Computed values

Crystal & Space group & Case & Method & Remark & Result \\
\hline
low quartz (silica) & - & complex formed by a Hf-for-Si substitution and an interstitial H atom, spin-polarized, total moment 0 μB at charge state +1 and 1 μB at charge state 0 & HISS & one charge is never the lowest (negative U); such values missed their lab check & Franck–Condon shift d$_{FC}$ in charge state +1, from the geometry of charge state 0 1.98 eV; electron–phonon coupling strength (Huang–Rhys factor) in charge state +1, from the geometry of charge state 0 69; energy of the effective phonon mode at charge +1, 1D configuration coordinate for the +1/0 transition 25 meV; Franck–Condon shift d$_{FC}$ in charge state 0, from the geometry of charge state +1 1.66 eV; electron–phonon coupling strength (Huang–Rhys factor) in charge state 0, from the geometry of charge state +1 55; energy of the effective phonon mode at charge 0, 1D configuration coordinate for the +1/0 transition 25 meV \\
A-lanthanum oxide & - & missing O atom, 6-fold La-coordinated O site, mean distance 2.73 Å, total magnetic moment 0 μB for q = 0 and 1 μB for q = -1 & HISS & one charge is never the lowest (negative U); from an extrapolated curve; such values missed their lab check & Franck–Condon shift d$_{FC}$ in charge state -1, from the geometry of charge state 0 0.90 eV; electron–phonon coupling strength (Huang–Rhys factor) in charge state -1, from the geometry of charge state 0 26 \\
4H-silicon carbide & P6$_{3}$mc, #186 & interstitial C, spin-polarized, total moment 1 μB at charge state -1 and 0 μB at charge state -2 & hybrid DFT (HSE06) & such values missed their lab check & Franck–Condon shift d$_{FC}$ in charge state -1, from the geometry of charge state -2 0.46 eV; electron–phonon coupling strength (Huang–Rhys factor) in charge state -1, from the geometry of charge state -2 7.7; energy of the effective phonon mode at charge -1, 1D configuration coordinate for the -1/-2 transition 54 meV; Franck–Condon shift d$_{FC}$ in charge state -2, from the geometry of charge state -1 0.42 eV; electron–phonon coupling strength (Huang–Rhys factor) in charge state -2, from the geometry of charge state -1 6.6; energy of the effective phonon mode at charge -2, 1D configuration coordinate for the -1/-2 transition 57 meV \\
monoclinic hafnium oxide & - & interstitial C atom, total spin moment of 1 μB in the -3 charge state and 0 μB in the -4 charge state, with a metastable structure in the -4 charge state & HISS & one charge is never the lowest (negative U); the same atoms are lower as another defect; such values missed their lab check & Franck–Condon shift d$_{FC}$ in charge state -3, from the geometry of charge state -4 1.68 eV; electron–phonon coupling strength (Huang–Rhys factor) in charge state -3, from the geometry of charge state -4 83; energy of the effective phonon mode at charge -3, 1D configuration coordinate for the -3/-4 transition 17 meV; Franck–Condon shift d$_{FC}$ in charge state -4, from the geometry of charge state -3 1.38 eV; electron–phonon coupling strength (Huang–Rhys factor) in charge state -4, from the geometry of charge state -3 72; energy of the effective phonon mode at charge -4, 1D configuration coordinate for the -3/-4 transition 16 meV \\
β-silicon nitride & - & Ge-for-N substitution, N site with Si coordination number 3 and average bond distance 1.74 Å, supercell moment 1 μB for charge 0, 0 μB for charge -1, metastable atomic arrangement for charge 0 & hybrid DFT (HSE06) & one charge is never the lowest (negative U); it has rearranged away from the named sites; such values missed their lab check & Franck–Condon shift d$_{FC}$ in charge state 0, from the geometry of charge state -1 1.06 eV; Franck–Condon shift d$_{FC}$ in charge state -1, from the geometry of charge state 0 1.39 eV \\
wurtzite aluminum nitride & P6$_{3}$mc, #186 & N-on-Al antisite, total spin moment of 2 μB in the -2 charge state and 1 μB in the -3 charge state, with a metastable structure in the -3 charge state & DD-r2SCAN & such values missed their lab check & Franck–Condon shift d$_{FC}$ in charge state -2, from the geometry of charge state -3 1.37 eV; electron–phonon coupling strength (Huang–Rhys factor) in charge state -2, from the geometry of charge state -3 36; energy of the effective phonon mode at charge -2, 1D configuration coordinate for the -2/-3 transition 34 meV; Franck–Condon shift d$_{FC}$ in charge state -3, from the geometry of charge state -2 1.69 eV; electron–phonon coupling strength (Huang–Rhys factor) in charge state -3, from the geometry of charge state -2 23; energy of the effective phonon mode at charge -3, 1D configuration coordinate for the -2/-3 transition 70 meV \\
monoclinic InGaZnO$_{4}$ (IGZO) & P2/m, #10 & P-for-O substitution, ordered-cation cell, O site, neighbours 3 In + 1 Zn, d$_{avg}$ = 2.12 Å, M = 0 μB (q = +7), M = 1 μB (q = +6), metastable at q = +6 & DFT (r2SCAN) & it has rearranged away from the named sites; one charge is never the lowest (negative U); an unsure charge correction; from an extrapolated curve; such values missed their lab check & Franck–Condon shift d$_{FC}$ in charge state +6, from the geometry of charge state +7 0.91 eV; electron–phonon coupling strength (Huang–Rhys factor) in charge state +6, from the geometry of charge state +7 48 \\
diamond cubic Si & Fd-3m & Sb on Si's site next to a vacancy of Si, net spin 0 μB at charge +1 and 1 μB at charge 0 & DD-r2SCAN & the spin is unsure; such values missed their lab check & Franck–Condon shift d$_{FC}$ in charge state +1, from the geometry of charge state 0 0.10 eV; electron–phonon coupling strength (Huang–Rhys factor) in charge state +1, from the geometry of charge state 0 5.0; energy of the effective phonon mode at charge +1, 1D configuration coordinate for the +1/0 transition 19 meV; Franck–Condon shift d$_{FC}$ in charge state 0, from the geometry of charge state +1 0.11 eV; electron–phonon coupling strength (Huang–Rhys factor) in charge state 0, from the geometry of charge state +1 5.3; energy of the effective phonon mode at charge 0, 1D configuration coordinate for the +1/0 transition 21 meV \\
wurtzite GaN & P63mc & B on Ga's site, net spin 1 μB at charge +1 and 0 μB at charge 0 & DFT (r2SCAN) & one charge would lose its carrier to a band; from an extrapolated curve; such values missed their lab check & Franck–Condon shift d$_{FC}$ in charge state +1, from the geometry of charge state 0 0.91 eV; electron–phonon coupling strength (Huang–Rhys factor) in charge state +1, from the geometry of charge state 0 25 \\
monoclinic gallium oxide & - & interstitial Ga, spin-polarized, total moment 0 μB at charge state +3 and 1 μB at charge state +2 & HISS & one charge is never the lowest (negative U); from an extrapolated curve; such values missed their lab check & Franck–Condon shift d$_{FC}$ in charge state +2, from the geometry of charge state +3 1.58 eV; electron–phonon coupling strength (Huang–Rhys factor) in charge state +2, from the geometry of charge state +3 37 \\
cubic indium oxide & - & complex formed by a missing O atom and an interstitial H atom, spin-polarized, total moment 0 μB at charge state +3 and 1 μB at charge state +2 & DD-r2SCAN & one charge is never the lowest (negative U); the pair isn't bound at some charges; from an extrapolated curve; such values missed their lab check & Franck–Condon shift d$_{FC}$ in charge state +2, from the geometry of charge state +3 0.51 eV; electron–phonon coupling strength (Huang–Rhys factor) in charge state +2, from the geometry of charge state +3 18 \\
alpha-alumina & R$\bar{3}$c, #167 & P-for-Al substitution, spin-polarized, total moment 0 μB at charge state 0 and 1 μB at charge state -1 & HISS & from an extrapolated curve; such values missed their lab check & Franck–Condon shift d$_{FC}$ in charge state -1, from the geometry of charge state 0 4.28 eV; electron–phonon coupling strength (Huang–Rhys factor) in charge state -1, from the geometry of charge state 0 89 \\
tetragonal HfSiO$_{4}$ (hafnium silicate) & I4$_{1}$/amd, #141 & missing O atom, spin-polarized, total moment 1 μB at charge state -1 and 0 μB at charge state -2 & DD-r2SCAN & one charge is never the lowest (negative U); the spin is unsure; a lower electronic state was found; such values missed their lab check & Franck–Condon shift d$_{FC}$ in charge state -1, from the geometry of charge state -2 1.07 eV; electron–phonon coupling strength (Huang–Rhys factor) in charge state -1, from the geometry of charge state -2 37; energy of the effective phonon mode at charge -1, 1D configuration coordinate for the -1/-2 transition 23 meV; Franck–Condon shift d$_{FC}$ in charge state -2, from the geometry of charge state -1 1.09 eV; electron–phonon coupling strength (Huang–Rhys factor) in charge state -2, from the geometry of charge state -1 34; energy of the effective phonon mode at charge -2, 1D configuration coordinate for the -1/-2 transition 25 meV \\
monoclinic ZrO2 & P21/c & vacancy of Zr, net spin 0 μB at charge -2 and 1 μB at charge -3, in a metastable form at charge -3 & HISS & one charge is never the lowest (negative U); a lower electronic state was found; such values missed their lab check & Franck–Condon shift d$_{FC}$ in charge state -2, from the geometry of charge state -3 3.96 eV \\
zincblende SiGe & - & interstitial H atom, ordered alloy, total magnetic moment 1 μB for q = 0 and 0 μB for q = -1 & HISS & one charge is never the lowest (negative U); such values missed their lab check & Franck–Condon shift d$_{FC}$ in charge state 0, from the geometry of charge state -1 0.15 eV; electron–phonon coupling strength (Huang–Rhys factor) in charge state 0, from the geometry of charge state -1 10; energy of the effective phonon mode at charge 0, 1D configuration coordinate for the 0/-1 transition 15 meV; Franck–Condon shift d$_{FC}$ in charge state -1, from the geometry of charge state 0 0.29 eV; electron–phonon coupling strength (Huang–Rhys factor) in charge state -1, from the geometry of charge state 0 13; energy of the effective phonon mode at charge -1, 1D configuration coordinate for the 0/-1 transition 23 meV \\